At the PBEsol ΔSCF on r2SCAN+rVV10 geometries level, a C atom (in C6H15HfN2; bonded to 3 H and C; 2.5 Å above the adsorbate-free surface's top heavy atom) of the adsorbed product of the step O-Hf(NEtMe)3* → O-Hf(NEtMe)(NMeCHMe)* + HNEtMe (earlier: Hf(NEtMe)4 binds at O-H and loses NEtMe as HNEtMe) on SiO2(101) (α-cristobalite, single SiOH: 4.9 nm⁻²) (adsorbed at a surface density of 0.61 × 10¹⁴ per cm²) (remark: not checked against measurements; the product may have lower forms) shows a C 1s core-level shift (CLS) relative to the C atom with 3 H and one C as nearest neighbors in the free Hf(NEtMe)4 molecule of -0.77 eV.
At the HSE06 ΔSCF on r2SCAN+rVV10 geometries level, a C atom (bonded to 2 H, C and Zn; one of 2 alike) of intact adsorbed ZnEt2 on hydroxylated alpha-phase Al2O3 (0001) with 15.3 × 10¹⁴ bridging OH groups per cm² (adsorbed at a surface density of 0.73 × 10¹⁴ per cm²) (remark: not checked against measurements) shows a core-level C 1s binding-energy shift (relative to C bonded to 2 H, C and Zn in gaseous ZnEt2) of -1.59 eV.
At the r2SCAN ΔSCF on r2SCAN+rVV10 geometries level, a C atom (bonded to 3 H and N; one of 2 alike) of intact adsorbed HNMe2 on bare Ru(0001) (coverage 0.99 per nm²) (remark: not checked against measurements) shows a core-level C 1s binding-energy shift (relative to C bonded to 3 H and N in gaseous HNMe2, after adding the adsorbate-free surface's work function) of -0.77 eV, an initial-state part of the C 1s shift (relative to C bonded to 3 H and N in gaseous HNMe2, after adding the adsorbate-free surface's work function) of 1.83 eV and a final-state (screening) part of the C 1s shift (relative to C bonded to 3 H and N in gaseous HNMe2, after adding the adsorbate-free surface's work function) of -2.60 eV.
According to r2SCAN ΔSCF on r2SCAN+rVV10 geometries, a C atom (in CH3; bonded to 3 H, and to O of the surface) of reacted CH2 (turned into CH3 (with H from the slab, on O)) on amorphous HfO2 with 6.7 OH per nm² (coverage 0.84 per nm²) (remark: not checked against measurements; one small patch, and a learned potential made the glass; other products may be lower) has a XPS chemical shift of C 1s vs. C bonded to 4 H in CH4(g) of -0.30 eV, an initial-state part of BE(C 1s) − BE(1s of C bonded to 4 H in CH4 gas) of 1.41 eV and a final-state term of ΔBE(C 1s) vs. gas-phase CH4 (reference C bonded to 4 H) of -1.71 eV.